Calculated properties

formula & symmetry & system & method & remark & result \\
\hline
beta-Si$_{3}$N$_{4}$ & P6$_{3}$/m, hexagonal & interstitial carbon atom, at the energy minimum of the migration path & r2SCAN & not checked against measurements & lowest principal value of the elastic dipole tensor for q = -2, E$_{F}$ = E$_{VBM}$ (positive = expansive) -4.5 eV; middle of the three eigenvalues of the elastic dipole P, charge state q = -2, Fermi level pinned at the VBM, P > 0 for expansion 23.2 eV; P$_{1}$ in the -2 charge state for E$_{F}$ = E$_{v}$ (elastic dipole principal values ordered P$_{1}$ ≥ P$_{2}$ ≥ P$_{3}$, positive for dilatation of the crystal) 26.2 eV \\
Si-I & - & interstitial bromine atom, at the energy minimum of the migration path & r2SCAN & a rival form or path lies close; this method missed its lab check & lowest principal value of the elastic dipole tensor for q = +1, E$_{F}$ = E$_{VBM}$ (positive = expansive) 5.6 eV; middle of the three eigenvalues of the elastic dipole P, charge state q = +1, Fermi level pinned at the VBM, P > 0 for expansion 7.9 eV; P$_{1}$ in the +1 charge state for E$_{F}$ = E$_{v}$ (elastic dipole principal values ordered P$_{1}$ ≥ P$_{2}$ ≥ P$_{3}$, positive for dilatation of the crystal) 31.0 eV \\
4H-SiC & - & oxygen-arsenic pair (O$_\text{C}$–As$_\text{Si}$), energetically preferred configuration in each charge state & HSE06 & the pair may not be bound; not checked against measurements & lowest principal value of the elastic dipole tensor for q = +3, E$_{F}$ = E$_{VBM}$ (positive = expansive) -3.1 eV; middle of the three eigenvalues of the elastic dipole P, charge state q = +3, Fermi level pinned at the VBM, P > 0 for expansion 5.3 eV; P$_{1}$ in the +3 charge state for E$_{F}$ = E$_{v}$ (elastic dipole principal values ordered P$_{1}$ ≥ P$_{2}$ ≥ P$_{3}$, positive for dilatation of the crystal) 5.3 eV \\
β-Ga2O3 & C2/m & Ge on Ga's site next to interstitial O, in its lowest form at each charge & HSE06 & not checked against measurements & lowest principal value of the elastic dipole tensor for q = +1, E$_{F}$ = E$_{VBM}$ (positive = expansive) 2.4 eV; middle of the three eigenvalues of the elastic dipole P, charge state q = +1, Fermi level pinned at the VBM, P > 0 for expansion 8.0 eV; P$_{1}$ in the +1 charge state for E$_{F}$ = E$_{v}$ (elastic dipole principal values ordered P$_{1}$ ≥ P$_{2}$ ≥ P$_{3}$, positive for dilatation of the crystal) 15.8 eV \\
o-HfO$_{2}$ & Pca2$_{1}$, orthorhombic & interstitial argon atom, at the energy minimum of the migration path & r2SCAN & not checked against measurements & lowest eigenvalue of the elastic dipole tensor in charge state 0 (positive for lattice expansion) 17.7 eV; intermediate eigenvalue of the elastic dipole tensor in charge state 0 (positive for lattice expansion) 24.6 eV; highest principal component of the elastic dipole tensor, P$_{max}$ (charge state 0, positive for expansion of the host) 35.1 eV \\
InGaZnO$_{4}$ & P2/m, monoclinic & nitrogen-aluminum pair (N$_\text{O}$–Al$_\text{Zn}$), no cation disorder, lowest-energy defect geometry at each charge & r2SCAN & the supercell may bias an open shell's anisotropy; not checked against measurements & lowest principal value of the elastic dipole tensor for q = +1, E$_{F}$ = E$_{VBM}$ (positive = expansive) -3.8 eV; middle of the three eigenvalues of the elastic dipole P, charge state q = +1, Fermi level pinned at the VBM, P > 0 for expansion -2.9 eV; P$_{1}$ in the +1 charge state for E$_{F}$ = E$_{v}$ (elastic dipole principal values ordered P$_{1}$ ≥ P$_{2}$ ≥ P$_{3}$, positive for dilatation of the crystal) 2.7 eV \\
monoclinic ZrO$_{2}$ & - & interstitial copper atom, at the energy minimum of the migration path & PBEsol & a rival form or path lies close; the supercell may bias an open shell's anisotropy; not checked against measurements & lowest principal value of the elastic dipole tensor for q = +2, E$_{F}$ = E$_{VBM}$ (positive = expansive) 0.9 eV; middle of the three eigenvalues of the elastic dipole P, charge state q = +2, Fermi level pinned at the VBM, P > 0 for expansion 7.9 eV; P$_{1}$ in the +2 charge state for E$_{F}$ = E$_{v}$ (elastic dipole principal values ordered P$_{1}$ ≥ P$_{2}$ ≥ P$_{3}$, positive for dilatation of the crystal) 11.3 eV \\
3C-GaP & - & hydrogen-nitrogen pair (H$_\text{i}$–N$_\text{P}$), energetically preferred configuration in each charge state & r2SCAN & not checked against measurements & lowest eigenvalue of the elastic dipole tensor in charge state 0 (positive for lattice expansion) -8.2 eV; intermediate eigenvalue of the elastic dipole tensor in charge state 0 (positive for lattice expansion) -8.2 eV; highest principal component of the elastic dipole tensor, P$_{max}$ (charge state 0, positive for expansion of the host) 5.9 eV \\